Formula; Symmetry; Method; Result
K2GaSbBr6; R3; r2SCAN+rVV10; "electron density of states mass 1.1 m_e; effective density of conduction states at 300 K 2.9e+19 per cm³; distance to the next conduction band 0.00 eV; hole mass 0.17 m_e; hole density of states mass 0.16 m_e; effective density of valence states at 300 K 1.6e+18 per cm³"
K2SiP2; Ibam; r2SCAN+rVV10; "electron density of states mass 1.3 m_e; effective density of conduction states at 300 K 3.8e+19 per cm³; distance to the next conduction band 0.17 eV; hole mass 1.1 m_e; hole density of states mass 1.8 m_e; effective density of valence states at 300 K 5.9e+19 per cm³"
CsTiO(AsO4); Pna21; DFT (r2SCAN); "electron density of states mass 6.3 m_e; effective density of conduction states at 300 K 3.9e+20 per cm³; distance to the next conduction band 0.00 eV; hole mass 4.3 m_e; hole density of states mass 6.3 m_e; effective density of valence states at 300 K 4e+20 per cm³"
HgPSeS₂; P1̄, #2; r2SCAN+rVV10; "electron density of states mass 0.56 m_e; effective density of conduction states at 300 K 1e+19 per cm³; distance to the next conduction band 0.95 eV; hole mass 0.98 m_e; hole density of states mass 1.1 m_e; effective density of valence states at 300 K 3e+19 per cm³"
InBr (indium(I) bromide); Cmcm, #63; r2SCAN+rVV10; "electron density of states mass 0.39 m_e; effective density of conduction states at 300 K 6.2e+18 per cm³; distance to the next conduction band 1.27 eV; hole mass 0.30 m_e; hole density of states mass 0.57 m_e; effective density of valence states at 300 K 1.1e+19 per cm³"
Bi3SeCl7; P3m1; r2SCAN+rVV10; "electron density of states mass 0.85 m_e; effective density of conduction states at 300 K 2e+19 per cm³; distance to the next conduction band 0.55 eV; hole mass 5.0 m_e; hole density of states mass 7.6 m_e; effective density of valence states at 300 K 5.2e+20 per cm³"
KBO₂ (potassium metaborate); R3̄c, #167; DFT (r2SCAN); "electron density of states mass 0.59 m_e; effective density of conduction states at 300 K 1.1e+19 per cm³; distance to the next conduction band 2.16 eV; hole mass 3.7 m_e; hole density of states mass 3.9 m_e; effective density of valence states at 300 K 1.9e+20 per cm³"
TlSnBr₃; R3c, #161; r2SCAN+rVV10; "electron density of states mass 3.3 m_e; effective density of conduction states at 300 K 1.5e+20 per cm³; distance to the next conduction band 0.00 eV; hole mass 2.4 m_e; hole density of states mass 2.1 m_e; effective density of valence states at 300 K 7.4e+19 per cm³"
C₅H₅ClCuN₃O₂; P2₁/c, #14; r2SCAN+rVV10; "electron density of states mass 5.4 m_e; effective density of conduction states at 300 K 3.1e+20 per cm³; distance to the next conduction band 0.00 eV; hole mass 17 m_e; hole density of states mass 11 m_e; effective density of valence states at 300 K 9.5e+20 per cm³"
LaMoO₄; C2/c, #15; r2SCAN+U; "electron density of states mass 1.3 m_e; effective density of conduction states at 300 K 3.8e+19 per cm³; distance to the next conduction band of its spin 0.70 eV; hole mass 24 m_e; hole density of states mass 16 m_e; effective density of valence states at 300 K 1.6e+21 per cm³"
TaNb(PO₄)₃; R3c, #161; DFT (r2SCAN); "electron density of states mass 5.6 m_e; effective density of conduction states at 300 K 3.3e+20 per cm³; distance to the next conduction band of its spin 0.00 eV; distance to the conduction bottom of the other spin 0.24 eV; hole mass 4.5 m_e; hole density of states mass 2.5 m_e"
Ca2AmNbO6; Pc; DFT (r2SCAN); "electron density of states mass 4.2 m_e; effective density of conduction states at 300 K 2.2e+20 per cm³; distance to the next conduction band of its spin 0.00 eV; distance to the conduction bottom of the other spin 1.64 eV; hole mass 16 m_e; hole density of states mass 6.8 m_e"
ZnHfF₆; R3̄, #148; DFT (r2SCAN); "electron density of states mass 0.58 m_e; effective density of conduction states at 300 K 1.1e+19 per cm³; distance to the next conduction band 0.78 eV; hole mass 2.4 m_e; hole density of states mass 10 m_e; effective density of valence states at 300 K 8.1e+20 per cm³"
Ba₄PdP₂; I4̄2d, #122; r2SCAN+rVV10; "electron density of states mass 1.1 m_e; effective density of conduction states at 300 K 2.8e+19 per cm³; distance to the next conduction band 0.68 eV; hole mass 0.34 m_e; hole density of states mass 0.65 m_e; effective density of valence states at 300 K 1.3e+19 per cm³"
BaAl₂TiO₆; C2/c, #15; DFT (r2SCAN); "electron density of states mass 20 m_e; effective density of conduction states at 300 K 2.3e+21 per cm³; distance to the next conduction band 0.00 eV; hole mass 7.6 m_e; hole density of states mass 9.5 m_e; effective density of valence states at 300 K 7.3e+20 per cm³"
CsReO₄ (cesium perrhenate); Pnma, #62; DFT (r2SCAN); "electron density of states mass 5.9 m_e; effective density of conduction states at 300 K 3.6e+20 per cm³; distance to the next conduction band 0.00 eV; hole mass 19 m_e; hole density of states mass 21 m_e; effective density of valence states at 300 K 2.4e+21 per cm³"